According to HSE06, Mn incorporated on the Zn sublattice (MnZn) in zincite (zinc monoxide) (charge +1, spin 2, about Cs symmetry, nucleus: Zn with 4 O at 1.96 to 2.02 Å, 3.27 Å from the atom with the most spin, mean of 2 alike) has a CQ(⁶⁷Zn) of 7.89 MHz, a quadrupole asymmetry parameter of 0.50, an atomic spin population (Voronoi partitioning) of 0.003 electrons, a l = 0 projected spin population in the atom's PAW sphere of 0.001 electrons and an integrated p spin density inside the atomic PAW sphere of 0.001 electrons.